First-principles data

With r2SCAN+rVV10//rev-vdW-DF2, we obtain for BH3 adsorbed on Mo(110) precovered with 2.3 acac per nm² (1.75 nm² cell, acac: acetylacetonate) (remark: the same calculation in rev-vdW-DF2 missed its lab check on clean surfaces; the layer has a lower arrangement that the search missed; the clean surface's cell may differ in width) an E_ads − E_ads(clean surface), positive if weaker of -0.04 eV. With r2SCAN, we obtain for a Cu-for-Hf substitution (Cu_Hf) in ordered Hf0.5Zr0.5O2 (space group Cmmm) a copper Bader net charge at a total defect charge of 0 of 1.52 e, a copper Bader net charge at a total defect charge of -1 of 1.49 e, a copper Bader net charge at a total defect charge of -2 of 1.28 e and a copper Bader net charge at a total defect charge of -3 of 0.87 e. Calculations on the gas-phase dissociative electron attachment e⁻ + InMe(OSiMe3) → InMe⁻ + OSiMe3 with CCSD(T)//ωB97X-D3(BJ) (remark: not checked against measurements) yield a thermochemical reaction threshold ΔE(0 K) of 2.59 eV. Calculations on a Ge-for-La substitution adjacent to a native O interstitial (Ge_La–O_i) in hexagonal La2O3 (space group P-3m1) (charge 0, spin 1/2, about C1 symmetry, nucleus: La with 8 O at 2.39 to 2.82 Å, 2.82 Å from the atom with the most spin, mean of 2 alike) with HSE06 (remark: this charge is never the stable one; the isotropic part lacks core polarization) yield a principal ¹³⁹La hyperfine coupling of smallest magnitude of -17.3 MHz, an intermediate-magnitude principal value of the ¹³⁹La hyperfine tensor of -18.0 MHz and a largest-magnitude principal value of the ¹³⁹La hyperfine tensor of -22.1 MHz.